First-principles data

a free-standing (111) film of 6 cation layers cut from monoclinic (P21/c) Hf0.5Zr0.5O2, Hf and Zr in alternate planes, bare, doped with 1 La for Hf and 1 interstitial H per 49 Å² cell, dopants in the second cation layer | LDA on r²SCAN+rVV10 geometries (remark: not checked against measurements) | energy of solution of hexagonal La2O3 with uptake of H2O and formation of monoclinic HfO2: -0.396 eV per La | change in E_vac(dopant side) − E_vac(far side) due to doping: -0.02 eV
unsupported (101) thin film of I41/amd anatase TiO2 with a thickness of 6 metal-atom layers, 2 × 1 lateral supercell, no passivation, La_Ti ×1 and F_O ×1 per 39 Å² cell, dopants in the mid-slab layers | r²SCAN on r²SCAN+rVV10 geometries (remark: not checked against measurements) | solution energy (taking up hexagonal La2O3 and HF and giving off rutile TiO2 and H2O): 0.888 eV per La | absolute value of the change in the vacuum potential jump on dopant incorporation: 0.06 eV
a free-standing (001) film of 6 cation layers cut from antipolar orthorhombic (Pbca) ZrO2, indexed on a 10.1 × 5.3 × 5.1 Å cell, bare, doped with 2 La for Zr and 1 O vacancy per 53 Å² cell, dopants in the middle layers | one-shot HSE06 on r²SCAN+rVV10 orbitals and geometries (remark: not checked against measurements; the doped film is only metastable) | energy of solution of lanthanum from hexagonal La2O3, forming monoclinic ZrO2: 0.301 eV per La
free-standing (010) slab of polar orthorhombic (Pca21) HfO2 with 6 cation layers, polar axis c, 2×1 cell, bare, doped with 2 La for Hf and 1 O vacancy per 53 Å² cell, dopants in the outermost cation layer at the face with the higher vacuum level before doping | one-shot HSE06 on r²SCAN+rVV10 orbitals and geometries (remark: not checked against measurements; includes a lasting rearrangement of the host) | energy of solution of lanthanum from hexagonal La2O3, forming monoclinic HfO2: -0.681 eV per La